aluminum arsenide, under biaxial strain of -1.6% in the (110) plane / RPBE (remark: doubtful: the result may have an error that comes from the set-up or the analysis) / electron effective mass: 0.35 mₑ [observed: unstrained AlAs (zinc blende, F-43m): electron mass 0.71 m_e (density-of-states)]
Pb3HfZr2O9 (space group P3m1), under biaxial strain of +3% in the (0001) plane / GGA-PBEsol / electron effective mass: 0.37 mₑ
In5Al2N7 (space group C2), under biaxial strain of -0.8% in the (001) plane / GGA-PBEsol / electron effective mass: 0.08 mₑ
YLaSi2O7 (space group C2) / GGA-PBEsol / electron effective mass: 0.57 mₑ